Simulation summary

Task: estimate the DFT-PBE result for MgSn7 in I4/mmm.
Answer: density ρ 6.54 g cm⁻³, cohesive energy E_c 2.93 eV/atom and density of states at the Fermi level 0.54 per eV per atom